Computed values

Within BLYP, a (101̄0)-oriented surface of Ta₄W₅ (P3̄m1) (thickness t = 15.7 Å) (remark: doubtful: it includes the strain energy of another functional's geometry) is found to have an E_surf of 2.74 J m⁻².
A (101̄1)-oriented surface of Pt₃Pd₂Zn₄ (P3̄m1) (thickness t = 10.1 Å) was studied in DFT (PBEsol), where its E_surf equals 1.68 J m⁻².
The (10-10) surface of Ba2Rh (P-3m1) (15.4 Å film) was studied in PET-OMAD-S (machine-learned potential), where its E_surf equals 0.37 J m⁻².
A (010)-oriented surface of TiV₂C (Cmcm) (thickness t = 8.6 Å) was studied in DFT (PBEsol), where its E_surf equals 2.70 J m⁻².
Within PET-OMat-S (machine-learned potential), a (010)-oriented surface of Y₂PdGa₂ (C2/m) (thickness t = 8.6 Å) is found to have an E_surf of 1.17 J m⁻².
The (010) surface of LiO (Pnma) (9.8 Å film) was studied in HSE06 hybrid DFT, where its E_surf equals 0.62 J m⁻².
Within HISS, the (110) surface of MgLaCuZn (F-43m) (4.9 Å film) (remark: doubtful: it includes the strain energy of another functional's geometry) is found to have an E_surf of 0.93 J m⁻².
A (100)-oriented surface of FeCo₃ (I4/mmm) (thickness t = 8.7 Å) was studied in PET-OMat-S (machine-learned potential), where its E_surf equals 2.60 J m⁻².
The (110) surface of NaPSe3 (C2/m) (12.0 Å film) was studied in HSE06 hybrid DFT, where its E_surf equals 0.09 J m⁻².
The (0001) surface of Pd3S2 (R32) (10.3 Å film) was studied in DFT (PBEsol), where its E_surf equals 0.91 J m⁻².
Within DFT (PBEsol), a (110)-oriented surface of Ta₂AuAl (P4mm) (thickness t = 4.0 Å) is found to have an E_surf of 2.01 J m⁻².
Within r2SCAN+rVV10, a (001)-oriented surface of CoAsTe (P2₁3) (thickness t = 11.8 Å) is found to have an E_surf of 1.12 J m⁻².
The (100) surface of ScZn2Ga2 (I4/mmm) (7.8 Å film) was studied in OFR2 (remark: doubtful: it includes the strain energy of another functional's geometry), where its E_surf equals 1.39 J m⁻².
Within HSE06 hybrid DFT, the (101) surface of Ca4AuZn (P4/mmm) (10.5 Å film) (remark: doubtful: it includes the strain energy of another functional's geometry) is found to have an E_surf of 0.79 J m⁻².
A (010)-oriented surface of W₄Mo₄Cr (Fmmm) (thickness t = 4.7 Å) was studied in MACE-MPA-0 (machine-learned potential), where its E_surf equals 3.43 J m⁻².
Within DFT (PBEsol), a (110)-oriented surface of Ti₅Co₃Al₂ (P4/mmm) (thickness t = 6.1 Å) is found to have an E_surf of 1.95 J m⁻².
Within r2SCAN meta-GGA, a (101)-oriented surface of Ta₂Ru₃Al (P4/mmm) (thickness t = 11.8 Å) is found to have an E_surf of 3.02 J m⁻².
Within AM05, the (001) surface of Sr3SeTe2 (Immm) (13.8 Å film) (remark: doubtful: it includes the strain energy of another functional's geometry) is found to have an E_surf of 0.58 J m⁻².
A (110)-oriented surface of Sr₂AgGa (P4/mmm) (thickness t = 13.5 Å) was studied in DFT (PBEsol), where its E_surf equals 0.58 J m⁻².
A (010)-oriented surface of Sc₂CuGa₂ (C2/m) (thickness t = 6.2 Å) was studied in r2SCAN meta-GGA, where its E_surf equals 1.71 J m⁻².
A (100)-oriented surface of NbRh₈ (I4/mmm) (thickness t = 8.1 Å) was studied in r2SCAN+SOC, where its E_surf equals 2.61 J m⁻².
The (100) surface of Ca2Ir2In (P4/mbm) (10.3 Å film) was studied in r2SCAN+SOC (remark: doubtful: it includes the strain energy of another functional's geometry), where its E_surf equals 1.11 J m⁻².
A (001)-oriented surface of Pd₃Au₈ (C2/m) (thickness t = 9.9 Å) was studied in r2SCAN+D3(BJ) (remark: doubtful: it includes the strain energy of another functional's geometry), where its E_surf equals 1.90 J m⁻².
Within BLYP, a (110)-oriented surface of Y₅Ir₄Ni (P4/mmm) (thickness t = 9.4 Å) (remark: doubtful: it includes the strain energy of another functional's geometry) is found to have an E_surf of 1.03 J m⁻².